compound, symmetry, method, remark, result
Rh2VSn, "I4/mmm, tetragonal", OFR2, in its own antiferromagnetic order, net spin moment 0.00 μB/atom
InBr (indium(I) bromide), "Cmcm, orthorhombic", PBEsol, "of the electrons alone, at long wavelengths", index of refraction (n) 2.98; birefringence 0.437